crystal; case; method; remark; result
N(Si)2(Ga) dangling-bond defect near the interfaces of Si3N4 with the polar faces of Al0.25Ga0.75N; 1.3 Å on the a-Si3N4 side of interface 1, Al0.25Ga0.75N(0001) metal face; HSE06; one site in one model; "net spin moment (charge state -1) 0.00 μB; length of the N atom's shortest bond, to Si (charge state -1) 1.717 Å; intrinsic atomic orbital (IAO) charge of the N atom (charge state -1) -1.02 e"
As dangling bond (backed by two Ga and one In) with added OH near the interface of Al2O3 on In0.5Ga0.5As(110); d = 1.0 Å from interface 2 into In0.5Ga0.5As, lower In0.5Ga0.5As(110)/Al2O3 interface; HSE06; "one site in one model; the passivant also bonds to other atoms"; net spin moment (charge state 0) 0.00 μB
near-interfacial O_i defect in an a-HfO2/a-SiO2 stack; 1.3 Å past interface 1 into the amorphous HfO2, for q = +1 bound to 3 Hf, for q = -2 bound to 1 Hf + 1 Si; HSE06; "one site in one model; the defect moves or rebonds away from this site"; "net spin moment (charge state +1) 1 μB; length of the O atom's shortest bond, to Hf (charge state +1) 2.062 Å; intrinsic atomic orbital (IAO) charge of the O atom (charge state +1) -0.80 e; largest Hirshfeld spin of one atom, on O (charge state +1) 0.52 μB"
Ga dangling bond (backed by three N) after F addition, near the Si3N4/GaN(1-100) interface; depth in GaN = 0.6 Å, relative to interface 1; HSE06; "one site in one model; the passivant also bonds to other atoms"; "net spin moment (charge state 0) 0.00 μB; length of the F atom's shortest bond, to Ga (charge state 0) 1.846 Å; intrinsic atomic orbital (IAO) charge of the F atom (charge state 0) -0.49 e"
a-Y2O3/a-SiO2 interface with a nearby oxygen vacancy; interface 1, depth 2.7 Å into a-Y2O3, 4 yttrium neighbors; HSE06; one site in one model; "net spin moment (charge state 0) 0.00 μB; shortest distance across the vacancy, Y-Y (charge state 0) 3.66 Å"
Ge monovacancy in the vicinity of the Si0.75Ge0.25(110)/SiO2 interface with Si0.75Ge0.25 epitaxially strained to Si; 2.9 Å from interface 1 on the Si0.75Ge0.25 side, at a site with 1 Ge and 3 Si nearest neighbours; HSE06; one site in one model; "net spin moment (charge state +1) 1 μB; shortest distance across the vacancy, Si-Ge (charge state +1) 2.83 Å; largest Hirshfeld spin of one atom, on Si (charge state +1) 0.38 μB"
one B atom on free-standing monolayer h-BN with a four-atom hole (one B and its three neighbours); as landed; HSE06-D3(BJ) on r²SCAN+rVV10 geometries; bonds of the sheet break open; "net spin moment 1 μB; computed gap between the filled and empty levels at Γ (in a periodic sheet of 68 atoms) 2.67 eV"
a-La2O3/a-SiO2 interface with a nearby oxygen vacancy; interface 2, depth 4.9 Å into a-La2O3, 4 lanthanum neighbors; HSE06; one site in one model; "net spin moment (charge state 0) 0.00 μB; shortest distance across the vacancy, La-La (charge state 0) 3.63 Å"
a regular O atom (as a self-trapping site) near the interface of amorphous HfO2 on amorphous InGaZn4O7; 3.6 Å into the amorphous HfO2 from interface 2, at a site bonded to 3 Hf; HSE06; one site in one model; "net spin moment (charge state +1) 1 μB; largest Hirshfeld spin of one atom, on O (charge state +1) 0.80 μB"
interstitial O near the interface of amorphous Al2O3 on amorphous InGaZnO4; 5.0 Å into the amorphous Al2O3 from interface 2, bonded to 1 O at charge +2, bonded to 3 Al at charge -2; HSE06; "one site in one model; its depth differs with its charge"; "net spin moment (charge state -2) 0.00 μB; length of the O atom's shortest bond, to Al (charge state -2) 1.734 Å; intrinsic atomic orbital (IAO) charge of the O atom (charge state -2) -0.92 e"
Cl on N's site beside Cl on N's site in free-standing monolayer h-BN; -; HSE06; such sites, shapes and spins missed their lab check; "net spin moment (charge +2) 0.0 μB; net spin moment (charge +1) 1 μB; net spin moment (charge 0) 0.0 μB; net spin moment (charge -1) 1 μB; net spin moment (charge -2) 0.0 μB"
O vacancy whose neighbors include 2 N in place of 2 O, near the interface of a-HfO2 on a-In2O3; 1.3 Å into the a-In2O3 from interface 1; HSE06; "one site in one model; the defect moves or rebonds away from this site"; "net spin moment (charge state +5) 1 μB; largest Hirshfeld spin of one atom, on N (charge state +5) 0.52 μB"
near-interface Si dangling bond (three N neighbours) with an extra S, SiO2 on Si3N4; 6.8 Å into the a-Si3N4 from interface 1; HSE06; "one site in one model; the passivant doesn't stay bonded at the defect; the defect moves or rebonds away from this site; its rebonding leaves an atom further out short of a bond"; "net spin moment (charge state +3) 0.00 μB; length of the S atom's shortest bond, to N (charge state +3) 1.707 Å; intrinsic atomic orbital (IAO) charge of the S atom (charge state +3) 0.46 e"
single N atom on freestanding graphene with one O-substituted nanopore (six-carbon ring removed, all 6 rim C atoms replaced); as landed; rev-vdW-DF2 on r²SCAN+rVV10 geometries; bonds of the sheet break open; net spin moment 0.00 μB
Co on Mo's site beside a vacancy of Se in free-standing monolayer 2H-MoSe2; -; HSE06; "may be a broken-symmetry spin state; such sites, shapes and spins missed their lab check"; "net spin moment (charge +1) 0.0 μB; net spin moment (charge 0) 1 μB; net spin moment (charge -2) 1 μB"
a Ga vacancy near the interface of pseudomorphic Al0.25Ga0.75N on GaN(0001); 4.2 Å into the Al0.25Ga0.75N from interface 1, the Ga face, (0001), of GaN against Al0.25Ga0.75N, at a site bonded to 4 N; HSE06; "one site in one model; the defect moves or rebonds away from this site"; "net spin moment (charge state +2) 1 μB; shortest distance across the vacancy, N-N (charge state +2) 1.43 Å; largest Hirshfeld spin of one atom, on N (charge state +2) 0.59 μB"